Calculated properties

Crystal  Space group  Theory  Highest polar longitudinal frequency [cm-1]
triclinic KScHBP2O9  P-1, No. 2  r2SCAN meta-GGA  3697
orthorhombic SrCaMgP2  Cmc2_1, No. 36  r2SCAN and r2SCAN+rVV10  394
tetragonal BeGeN2  I-42d, No. 122  r2SCAN meta-GGA  924
orthorhombic K2PdO2  Immm, No. 71  r2SCAN meta-GGA  604